Q: What does RPBE//rev-vdW-DF2 give for W deposition via WCl5(g) + 5/6 B2H6(g) → W(s) + 5/3 BCl3(g) + 5/2 H2(g) (remark: this method missed its lab check, putting depositions too far uphill)?
A: The electronic reaction energy is -1.41 eV, the reaction free energy with each gas at 1 bar (200 °C) is -2.94 eV, the reaction free energy with each gas at 1 bar (300 °C) is -3.19 eV and the reaction free energy with each gas at 1 bar (400 °C) is -3.45 eV.

Q: What does rev-vdW-DF2 give for the overall reaction ZrF4(g) + (4/3) Si3H8(g) = ZrSi2(s) + 2 SiF2(g) + (16/3) H2(g) (remark: this method missed its lab check, putting depositions too far uphill)?
A: The electronic reaction energy is 1.55 eV, the reaction free energy with each gas at 1 bar (200 °C) is -1.30 eV, the reaction free energy with each gas at 1 bar (300 °C) is -1.83 eV and the reaction free energy with each gas at 1 bar (400 °C) is -2.37 eV.

Task: estimate the r2SCAN+rVV10//rev-vdW-DF2 result for the reaction Co(acac)2(g) + 5 SiH2Cl2(g) → CoSi2(s) + 3 SiCl2(g) + 3 C2H2(g) + 4 CO(g) + 7 H2(g) + 4 HCl(g) (acac: acetylacetonate) (remark: this method missed its lab check, putting depositions too far uphill).
Answer: electronic reaction energy 21.59 eV, reaction free energy with each gas at 1 bar (200 °C) 9.77 eV, reaction free energy with each gas at 1 bar (300 °C) 7.66 eV and reaction free energy with each gas at 1 bar (400 °C) 5.55 eV

Q: What does rev-vdW-DF2 give for the reaction TiCpCl3(g) + 7/4 Si2H6(g) → TiSi2(s) + 3/2 SiCl2(g) + 5/2 C2H2(g) + 21/4 H2(g) (remark: this method missed its lab check, putting depositions too far uphill)?
A: The electronic reaction energy is 7.55 eV, the reaction free energy with each gas at 1 bar (200 °C) is 3.00 eV, the reaction free energy with each gas at 1 bar (300 °C) is 2.17 eV and the reaction free energy with each gas at 1 bar (400 °C) is 1.32 eV.

Q: What does RPBE//rev-vdW-DF2 give for the reaction Ru(C6H6)(chd)(g) + 6 Al(C2H5)3(g) → RuAl6(s) + 2 C6H6(g) + 9 C2H4(g) + 9 C2H6(g) + H2(g) (chd: 1,3-cyclohexadiene) (remark: this method missed its lab check, putting depositions too far uphill)?
A: The electronic reaction energy is -4.06 eV, the reaction free energy with each gas at 1 bar (200 °C) is -12.89 eV, the reaction free energy with each gas at 1 bar (300 °C) is -14.59 eV and the reaction free energy with each gas at 1 bar (400 °C) is -16.24 eV.

Task: estimate the r2SCAN+rVV10//rev-vdW-DF2 result for the reaction Ni(acac)2(g) + 5 AlH(CH3)2(g) → NiAl3(s) + 2 Al(acac)(CH3)2(g) + 5/2 H2(g) + 6 CH3(g) (acac: acetylacetonate) (remark: this method missed its lab check, putting depositions too far uphill).
Answer: electronic reaction energy 0.99 eV, reaction free energy with each gas at 1 bar (200 °C) -1.52 eV, reaction free energy with each gas at 1 bar (300 °C) -1.97 eV and reaction free energy with each gas at 1 bar (400 °C) -2.41 eV

Task: estimate the rev-vdW-DF2 result for the reaction NiCp2(g) + 1/3 (CH3)2NNH2(g) → Ni(s) + 2 CpH(g) + 2/3 HCN(g) (remark: this method missed its lab check, putting depositions too far uphill).
Answer: electronic reaction energy 0.10 eV, reaction free energy with each gas at 1 bar (200 °C) -1.02 eV, reaction free energy with each gas at 1 bar (300 °C) -1.22 eV and reaction free energy with each gas at 1 bar (400 °C) -1.43 eV

Task: estimate the optB88-vdW//rev-vdW-DF2 result for the reaction Sc(Me-amd)3(g) + SiH4(g) → ScSi(s) + 3 C2H2(g) + 6 HCN(g) + 19/2 H2(g) (Me-amd: N,N'-dimethylacetamidinate) (remark: this method missed its lab check, putting depositions too far uphill).
Answer: electronic reaction energy 20.57 eV, reaction free energy with each gas at 1 bar (200 °C) 7.24 eV, reaction free energy with each gas at 1 bar (300 °C) 4.95 eV and reaction free energy with each gas at 1 bar (400 °C) 2.65 eV